First-principles data

The B_i⁰ defect in BaPtCu [P-6m2] (periodic cell with 24 atoms) was studied in r2SCAN+SOC, where its DOS near EF (about ±0.4 eV) equals 0.409 states/eV per atom.